Simulation summary

Compound	Symmetry	Case	Functional	Remark	Result
PtAl2	Fm-3m	interstitial B, B takes a site of Pt and pushes that atom out, under 1 bar each of B2H6 and H2, if no compound forms	r2SCAN+rVV10 on rescaled r2SCAN geometries	not checked against measurements; the lowest interstitial has a host atom off its site, which may take a high barrier to reach; in the undisturbed crystal it would dissolve less, bind to vacancies much more strongly and perhaps move faster; beyond the dilute limit, so only a formal value	log10 of the boron solubility (atoms per host atom) at 800 °C 0.6
Ta4N5	I4/m, no. 87	boron in an interstitial position, p(B2H6) = p(H2) = 1 bar, assuming no compound formation	r2SCAN+rVV10 on rescaled r2SCAN geometries	not checked against measurements	log10 of the boron solubility (atoms per host atom) at 100 °C -32.6; log10 of the boron solubility (atoms per host atom) at 400 °C -15.9; log10 of the boron solubility (atoms per host atom) at 800 °C -8.1